First-principles data

| crystal | space group | system | method | remark | result |
|---|---|---|---|---|---|
| 4H-silicon carbide | - | Bi<sub>C</sub> center, Wyckoff 2b site, 4-fold coordinated by Si, mean neighbour distance 1.88 Å | hybrid DFT (HSE06) | a less sure level; may be too deep; spin-orbit coupling matters here, and is left out; the host's gap may be too narrow; this method missed its lab check | (+1/0) donor level above the valence band 2.89 eV; (+1/0) donor level below the conduction band 0.25 eV |
| MgO(100) (clean surface) | - | surface Mg atom (bonded to 5 O; 2.2 Å below the adsorbate-free surface's top heavy atom) beside intact adsorbed TiCl4, surface concentration Γ = 0.71 nm⁻² | HSE06 ΔSCF on r2SCAN+rVV10 geometries | its lab check passed, but had no case like this; a bond of the surface opens | XPS chemical shift of Mg 2p3/2 from the substrate component 0.49 eV |
| wurtzite AlN with Zn on 16.7% of the cation sites and Hf on 16.7% of the cation sites | - | (0001) film at -3% biaxial strain, one quasi-random Al32Zn8Hf8N48 cell | r2SCAN+rVV10 | - | CN_eff(N) 3.8; average first-shell bond length of N 1.911 Å |
| Ag on Sn's site in free-standing monolayer 1T-SnS2 | - | - | dielectric-dependent range-separated hybrid r2SCAN | such values missed their lab check | (0/-1) acceptor level above the valence band 1.95 eV; (0/-1) acceptor level below the conduction band 1.64 eV; vacuum-referenced (0/-1) charge transition level -6.08 eV; (-1/-2) double acceptor level above the valence band 3.14 eV; (-1/-2) double acceptor level below the conduction band 0.45 eV; vacuum-referenced (-1/-2) charge transition level -4.89 eV |
| In-Ga-O in the amorphous phase (In:Ga at. ratio 1:2) | - | O atom (of a hydroxyl; neighbours Ga at 1.97 Å (which has 5 O), Ga at 1.99 Å (6 O); H at 0.970 Å; 0.97 Å from the defect) at interstitial H (charge +1; as a hydroxyl; nearest metals Ga at 2.5 Å, Ga at 2.5 Å, Ga at 2.7 Å, Ga at 3.3 Å and Ga at 3.5 Å) | DFT (r2SCAN) | such values missed their lab check; a learned potential made the glass | C_Q (e²qQ/h) of ¹⁷O -6.19 MHz; η<sub>Q</sub> 0.40 |
| Heusler ScPd<sub>2</sub>In | No. 225 | r²SCAN geometry | LAK | the lattice has imaginary phonons at 295 K in one or more functionals | resistivity–mean free path product, constant-λ approximation 9.95 ×10⁻¹⁶ Ω m² |
| diamond-cubic germanium | - | Pt<sub>Ge</sub> center, charge-neutral | r2SCAN + T-matrix | not checked against measurements; rough, as its electronic state depends on the k-points | phonon-scattering resonance frequency f<sub>res</sub> 0.75 THz |
| H interstitial in amorphous In-Ga-Zn-O (In:Ga:Zn = 1:1:4) | - | in charge state +1, bonded as H–O(Zn)2(In) with O–Zn 2.04, 2.05 Å and O–In 2.14 Å, next O 1.81 Å from H | DFT (r2SCAN) | a learned potential made the glass; this method's wavenumbers just missed their lab check | harmonic O-H stretching frequency 3227 cm^-1; R_O-H 0.991 Å; Bader charge of the hydrogen atom 0.62 e |
| a-HfO<sub>2</sub> with a surface OH coverage of 6.7 per nm² | - | reaction O-[C5H13O2Si]* + Hf(NMe2)4 → O-Hf(NMe2)3* + [C5H13O2Si]NMe2* (Hf(NMe2)4 = tetrakis(dimethylamido)hafnium) at a full inhibitor layer of trimethoxy(propyl)silane (bound by Si(nPr)(OMe)3 + H* → SiC5H13O2* + CH4O; 2.5 per nm²), less one molecule per cell,, lateral cell area: 1.19 nm² | ωB97M-V//r2SCAN+rVV10 | not checked against measurements; from a constrained structure, not a true saddle; one patch of a glass that a learned potential made; the true top may be higher | apparent activation energy relative to the separated reactants 0.33 eV; transition-state energy relative to the adsorbed state 1.39 eV |
| H at the (20-21)[1-210] symmetric tilt grain boundary in hcp Ru | - | interstitial, 1.39 solute atoms per nm² | PBEsol + Landauer transport | the same calculation in r2SCAN missed its lab check on pure metals' clean boundaries; may not be converged | solute contribution to the specific grain boundary resistance 0.008 fΩ m²; specific resistance 0.480 fΩ m²; mean electron reflection probability 41.8 %; Landauer conductance per unit cross-sectional area 0.8700 ×10¹⁵ S/m² |
| isolated system of one neutral nitrogen atom and one neutral mercury atom | - | lowest electronic state found, relative to the separated-atom limit | scalar-relativistic MP2 | not checked against measurements | interatomic potential energy U(r) at r = 0.5 Å 884.5 eV; interatomic potential energy U(r) at r = 0.6 Å 490.7 eV; interatomic potential energy U(r) at r = 0.7 Å 280.1 eV; interatomic potential energy U(r) at r = 0.8 Å 165.5 eV; interatomic potential energy U(r) at r = 0.9 Å 100.6 eV; interatomic potential energy U(r) at r = 1 Å 62.17 eV |
| bare Ir(111) slab | - | Si atom (bonded to 4 Cl, and to Ir of the surface) of intact adsorbed SiCl4, surface concentration Γ = 0.98 nm⁻² | r2SCAN on r2SCAN+rVV10 geometries | at best metastable, as a reacted form is lower | ground-state Bader charge of Si 2.12 e; net Bader charge of the core-ionized silicon atom, core-hole charge included 1.24 e; Bader electrons gained by the adsorbate upon core-hole creation (overestimates the charge transfer) 1.16 |